First-principles data

At the r2SCAN+rVV10 level, GaMe3 adsorbed on fluorinated β-Ga2O3(010), with 2.9 terminal F and 8.7 bridging F per nm² (intact molecule, surface coverage 0.73 nm^-2) (remark: partly dissociated, with a bond stretched by over 18%; the surface is metastable, as it has a lower form; at best metastable, as a reacted form is lower in r2SCAN+rVV10) shows a shortest interfacial C-Ga bond, adsorbate C to substrate Ga of 2.05 angstrom, a shortest interfacial Ga-F bond, adsorbate Ga to substrate F of 2.03 angstrom and a largest Δr(Ga–C) upon adsorption of 0.408 angstrom.